{"formula": "a-InGaZnO4 at a low density of 5.53 g/cm³", "case": "Zn atom (bonded to 5 O; 3.80 Å from the defect) at an O vacancy (charge 0; the missing O was bonded to 2 In, 1 Ga and 1 Zn; nearest metals Zn at 1.5 Å, Ga at 1.6 Å, In at 2.3 Å, In at 2.6 Å and Zn at 3.8 Å)", "xc": "LAK on r²SCAN geometries", "remark": "such values missed their lab check; a learned potential made the glass; the sign means little, as η is near 1", "quadrupole coupling C_Q of ⁶⁷Zn [MHz]": -14.4}
{"formula": "amorphous In-Ga-Zn oxide (In:Ga:Zn = 5:1:3)", "case": "O atom (bonded to 2 In, 1 Ga and 1 Zn; 3.60 Å from the defect) at an O vacancy (charge 0; the missing O was bonded to 3 In and 1 Zn; nearest metals In at 1.7 Å, In at 1.8 Å, In at 2.7 Å, Zn at 2.7 Å and In at 3.6 Å)", "xc": "LAK on r²SCAN geometries", "remark": "such values missed their lab check; a learned potential made the glass", "quadrupole coupling C_Q of ¹⁷O [MHz]": 1.66}
{"formula": "gas-phase formation of HfClF3 and AlCl2F from HfF4 and AlCl3 via ligand exchange", "xc": "PBE0-D3(BJ)//ωB97X-D3(BJ)", "remark": "not checked against measurements", "reaction enthalpy at 298 K [kJ/mol]": -0.7}
{"formula": "reaction Mo(N(CH3)2)2* + H* → Mo(N(CH3)2)* + HN(CH3)2* on Mo(321)", "xc": "harmonic transition-state theory on optB88-vdW//rev-vdW-DF2", "remark": "the same calculation in rev-vdW-DF2 missed its lab check on barriers; the saddle is only one stage's, and another may be higher; DFT didn't follow the whole path", "log10 of the forward rate constant in s⁻¹ (200 °C, per site at unit coverages)": -4.3, "log10 of the forward rate constant in s⁻¹ (300 °C, per site at unit coverages)": -1.3, "log10 of the forward rate constant in s⁻¹ (400 °C, per site at unit coverages)": 0.9, "log10 of the backward rate constant in s⁻¹ (300 °C, per site at unit coverages)": 6.4}
{"formula": "Mo3CoB3", "sg": "#63", "case": "r2SCAN-relaxed structure, a < b < c", "xc": "HSE06", "product ρλ of resistivity and mean free path (constant mean free path, along a) [×10⁻¹⁶ Ω m²]": 15.2, "product ρλ of resistivity and mean free path (constant mean free path, along b) [×10⁻¹⁶ Ω m²]": 25.3, "product ρλ of resistivity and mean free path (constant mean free path, along c) [×10⁻¹⁶ Ω m²]": 14.4, "product ρλ of resistivity and mean free path (constant mean free path, from the conductivity's mean over directions) [×10⁻¹⁶ Ω m²]": 17.2}
{"formula": "Rh(CH3C(O)CHC(CH2)O) adsorbed on Si-terminated MnP-type RhSi(011) (axes b < a < c)", "xc": "rev-vdW-DF2", "longest C-O bond length within the adsorbate [Å]": 1.35}
{"formula": "gas-phase reaction AlH2(CH3CH(CH3)O) → AlH2 + CH3CH(CH3)O", "xc": "ωB97M-V//PBE0-D3(BJ)", "remark": "not checked against measurements", "reaction enthalpy at 298 K [kJ/mol]": 491.2}
{"formula": "non-crystalline In–Ga–Zn oxide with [In]:[Ga]:[Zn] = 3:1:1", "case": "O atom (neighbours Zn at 1.98 Å (which has 5 O), Zn at 2.12 Å (4 O), In at 2.14 Å (6 O), In at 2.23 Å (5 O); 3.48 Å from the defect) at an O vacancy holding one H (charge +1; as H on metal; the missing O was bonded to 2 In and 1 Zn; nearest metals In at 1.8 Å, Zn at 1.9 Å, In at 2.1 Å, In at 3.3 Å and Zn at 3.4 Å)", "xc": "r2SCAN", "remark": "not checked against measurements; a learned potential made the glass; includes a lasting rearrangement of the glass; without the cell's charged background, about 0.2 eV higher per unit of positive charge; with the core hole its sign may differ", "initial-state O 1s binding-energy shift (relative to its element's mean in the defect-free film) [eV]": 0.20, "initial-state O 1s binding-energy shift (relative to the same atom without the defect) [eV]": 0.38}
{"formula": "F2 adsorbed on Ru(0001) precovered with 1 ML H in fcc hollows", "case": "coverage 0.99 per nm², reacted: split into HF (with H from the surface, unbound) and F (on Ru), 1 F-F bond opened", "xc": "vdW-DF2", "shortest bond from adsorbate F to surface H [Å]": 0.95}
{"formula": "HfF4 (100) surface", "case": "reaction Hf(CH3)3* + F* + Al(CH3)3(g) → Hf(CH3)4* + AlF(CH3)2(g) at a top Hf atom (originally bonded to 6 F), 1.52 nm² surface cell", "xc": "rev-vdW-DF2//r²SCAN+rVV10", "remark": "not checked against measurements", "reaction energy of the ligand's uptake [eV]": 0.84}
{"formula": "AlN", "case": "Ni at an interstitial site (Ni_i)", "xc": "DD-RSH-CAM", "remark": "a lower state may be missing; this method missed its lab check", "highest stable charge [e]": 2}
{"formula": "amorphous Ga-Zn oxide (Ga:Zn = 1:5)", "case": "Zn atom (bonded to 4 O; 3.19 Å from the defect) at an O vacancy (charge +2; the missing O was bonded to 1 Ga and 3 Zn; nearest metals Zn at 2.3 Å, Zn at 2.4 Å, Ga at 2.7 Å, Zn at 2.7 Å and Zn at 3.2 Å)", "xc": "r2SCAN", "remark": "not checked against measurements; a learned potential made the glass; without the cell's charged background, about 0.2 eV higher per unit of positive charge; with the core hole its sign may differ", "initial-state Zn 1s binding-energy shift (relative to its element's mean in the defect-free film) [eV]": -0.05, "initial-state Zn 1s binding-energy shift (relative to the same atom without the defect) [eV]": 0.10}
{"formula": "CO adsorbed on W(110), with half a layer of O in threefold hollows (2×1)", "case": "coverage 0.88 per nm², intact", "xc": "vdW-DF2", "shortest bond from adsorbate C to surface W [Å]": 2.09}
{"formula": "the third transition state in the aqueous cleavage of the Ga-O bond of Ga(OH)2(H2O)-OGa(OH)2(H2O) (a cluster model of Ga2O3) by H2O2 (keeping its O-O bond)", "case": "3 further explicit waters, etchant at 1 mol/L, a path on which the metal first binds the new group; at this point: Ga-O breaks", "xc": "B3LYP-D4/C-PCM", "Ga-O distance (bond to the leaving group) [Å]": 2.763, "magnitude of the imaginary frequency [cm-1]": 83}
{"formula": "HCl-induced Si–H bond breaking in the silicon model cluster SiH(SiH3)2–H in water", "case": "3 extra explicit H2O, [preassociated etchant] = 1 M, direct route, no adduct", "xc": "PBE0-D3(BJ)/SMD//B3LYP-D4", "remark": "this method missed its lab check", "Gibbs energy of the reactant complex relative to the separated reactants (25 °C) [kJ/mol]": 28.9, "Gibbs energy of the transition state relative to the separated reactants (Si-Cl forms, Si-H breaks and 2 H transfers, 25 °C) [kJ/mol]": 101.0, "Gibbs energy of the product complex relative to the separated reactants (25 °C) [kJ/mol]": -3.4}
{"formula": "SiO2 (amorphous, Si:OH = 6:1, model formula Si36O75H6)", "case": "reaction Si-O + HF → Si-F + H-O of one molecule with one Si-O bond, site selected as typical, Si–O distance 1.61 Å, first shell of 4 O for the attacked Si and 2 Si for the leaving O, Si–O–Si = 156°", "xc": "rev-vdW-DF2 on r²SCAN+rVV10 geometries", "remark": "the same calculation in r2SCAN+rVV10 missed its lab check on reaction energies; the glass is a bond-switching model; the attacked bond doesn't fully break", "reaction energy (from the free gas and the empty glass, negative if favourable) [eV]": 0.04}
{"formula": "amorphous In-Ga-Zn oxide (In:Ga:Zn = 2:1:1)", "case": "O atom (bonded to 2 In, 1 Ga and 1 Zn; 2.90 Å from the defect) at an O vacancy (charge 0; the missing O was bonded to 2 In and 1 Ga; nearest metals Ga at 1.6 Å, In at 1.9 Å, In at 2.6 Å, Zn at 2.7 Å and Zn at 2.9 Å)", "xc": "HSE06 on r²SCAN geometries", "remark": "such values missed their lab check; a learned potential made the glass", "quadrupole coupling C_Q of ¹⁷O [MHz]": 3.79}
{"formula": "α-cristobalite SiO2(101) with 4.9 single silanols per nm²", "case": "C atom (in C6H16HfN2; bonded to 2 H, N and C; one of 2 alike) of the adsorbed product of the step O-Hf(NEtMe)3* + H → O-Hf(NEtMe)2* + HNEtMe (earlier: Hf(NEtMe)4 binds at O-H and loses NEtMe as HNEtMe), coverage 0.61 per nm²", "xc": "r²SCAN+rVV10", "remark": "the product may have lower forms", "bond length C-H [Å]": 1.10, "bond length C-N [Å]": 1.46, "bond length C-C [Å]": 1.53, "height above the adsorbate-free surface's top heavy atom [Å]": 2.4}
{"formula": "single W adatom on a free-standing pristine hexagonal SiO2 bilayer", "xc": "rev-vdW-DF2 on r²SCAN+rVV10 geometries", "remark": "not checked against measurements; the top is a crossing of two electronic states; a lower site may be missing; assumes that the spin changes freely", "barrier to pass through the sheet from its deepest site [eV]": 2.40}
{"formula": "AbA CbC configuration of the heterobilayer formed by H-WSTe (bottom-up atomic sequence Te/W/S) over WSe2", "case": "anion positions in capital letters, lowest plane first, strained to remove the lattice mismatch", "xc": "r²SCAN+rVV10", "remark": "not checked against measurements", "energy relative to AbA BaB stacking [meV per unit cell]": 33.83, "interlayer spacing between the facing atomic planes [Å]": 3.635, "electrostatic potential step (vacuum above minus below) [mV]": -1360.4, "interlayer shear mode of rigid layers [cm-1]": 7.3, "interlayer breathing mode of rigid layers [cm-1]": 22.4, "electron transfer from the lower layer to the upper [×10¹² cm⁻²]": -3.64}
{"formula": "amorphous In-Ga-Zn oxide (In:Ga:Zn = 1:3:2)", "case": "Zn atom (bonded to 4 O; 2.58 Å from the defect) at an O vacancy holding one H (charge +1; as H on metal; the missing O was bonded to 1 In, 1 Ga and 2 Zn; nearest metals Ga at 1.8 Å, Zn at 1.9 Å, In at 2.4 Å, Zn at 2.6 Å and Ga at 3.6 Å)", "xc": "HSE06 on r²SCAN geometries", "remark": "such values missed their lab check; a learned potential made the glass", "quadrupole coupling C_Q of ⁶⁷Zn [MHz]": 26.5}
{"formula": "3C-SiC", "case": "Te dopant on a C site (TeC), defect charge +2, concentration 1e20 cm⁻³, carrier-phonon scattering not included", "xc": "HSE06 (partly with r²SCAN force constants) + T-matrix and Boltzmann transport", "remark": "the same calculation in r2SCAN missed its lab check on dopants that give free carriers; the defect's scattering is probably a little low", "mean phonon-defect scattering rate (2 THz) [ns⁻¹]": 1.9, "mean phonon-defect scattering rate (3 THz) [ns⁻¹]": 27, "mean phonon-defect scattering rate (4 THz) [ns⁻¹]": 690, "mean phonon-defect scattering rate (6 THz) [ns⁻¹]": 86, "mean phonon-defect scattering rate (8 THz) [ns⁻¹]": 120, "mean phonon-defect scattering rate (12 THz) [ns⁻¹]": 120}
{"formula": "Cu2O(100) model of the Cu native oxide, with 5.6 bridging OH sites per nm²", "case": "reaction Si(nPr)(OMe)3 → Si(nPr)(OMe)2* + OMe* (Si(nPr)(OMe)3 = trimethoxy(propyl)silane), 1.43 nm² supercell", "xc": "HSE06-D3(BJ)//r²SCAN+rVV10", "remark": "not checked against measurements; a product has no bond to the surface, and might desorb", "reaction energy (from the separated reactants to the adsorbed products, with the surface annealed) [eV]": -1.29}
{"formula": "O⁻ + ReO(OH)⁺ ion-pair channel of gas-phase ReO2(OH) under electron impact", "xc": "B2GP-PLYP-D3(BJ)//ωB97X-D3(BJ)", "remark": "not checked against measurements", "thermochemical threshold energy at 0 K [eV]": 14.20}